First-principles data

[DFT-r2SCAN] BaVN2 (Cmce): net magnetic moment μ = 0.00 μ_B/atom
[r2SCAN+U] TiWO₄ (P2/m): net magnetic moment μ = 0.00 μ_B/atom
[DFT-r2SCAN] Dy₃Au₃Sb₄ (I-43d) (remark: 4f moments left out): net magnetic moment μ = 0.00 μ_B/atom
[DFT-r2SCAN] Hf₂NiP (P2₁/m): net magnetic moment μ = 0.00 μ_B/atom
[r2SCAN+rVV10] PtSbS (P2₁3): net magnetic moment μ = 0.00 μ_B/atom
[DFT-r2SCAN] CeTi₂O₆ (C2/c): net magnetic moment μ = 0.00 μ_B/atom
[r2SCANh] ZrZn₁₆Ge₁₅As₈P₂₄ (P1): net magnetic moment μ = 0.00 μ_B/atom
[DFT-r2SCAN] Pb2MgReO6 (Fm-3m): net magnetic moment μ = 0.10 μ_B/atom
[DFT-HSE06] ZnAlSbTe (Pmn2₁): net magnetic moment μ = 0.00 μ_B/atom
[r2SCAN+rVV10] LaGaTe2 (P21/m): net magnetic moment μ = 0.00 μ_B/atom
[r2SCAN+rVV10] LiSnTe₂ (C2/c): net magnetic moment μ = 0.00 μ_B/atom
[DFT-r2SCAN] Pt₃Te₂ (Cmcm): net magnetic moment μ = 0.00 μ_B/atom
[r2SCAN+U] Fe₇Ga(PO₄)₈ (P1) (remark: the magnetic order is undecided): net magnetic moment μ = 0.10 μ_B/atom
[DFT-r2SCAN] MnCu₃ (Pm-3m): net magnetic moment μ = 0.00 μ_B/atom
[DFT-PBEsol] CuSn₂As₃ (Cc): net magnetic moment μ = 0.00 μ_B/atom
[PBE0] Ca3NiTi8F40 (Cm) (remark: the magnetic order is undecided): net magnetic moment μ = 0.04 μ_B/atom
[r2SCAN+D4] chalcostibite-type CuSbSe₂: net magnetic moment μ = 0.00 μ_B/atom
[r2SCAN+rVV10] RbBiSe2 (R-3m): net magnetic moment μ = 0.00 μ_B/atom
[DFT-HSE06] CaGd₇Ni₈O₁₆ (P-1) (remark: the magnetic order is undecided): net magnetic moment μ = 1.25 μ_B/atom
[r2SCAN+U] NbV₃O₈ (P2/m) (remark: the magnetic order is undecided): net magnetic moment μ = 0.33 μ_B/atom
[r2SCANh] Mg8Hg8Zn16SeS31 (Cm): net magnetic moment μ = 0.00 μ_B/atom
[DFT-r2SCAN] Ta₂Al₄C₅ (R-3m): net magnetic moment μ = 0.00 μ_B/atom
[DFT-PBEsol] La₈Hf₁₅Ir₁₆Cu (P-4m2): net magnetic moment μ = 0.00 μ_B/atom
[r2SCAN+rVV10] Er₂TeS (R3m) (remark: 4f moments left out): net magnetic moment μ = 0.00 μ_B/atom